Computed values

* Ba₂Al₂Te₅ (space group R-3m, No. 166): r2SCAN formation energy from the elements -1.08 eV/atom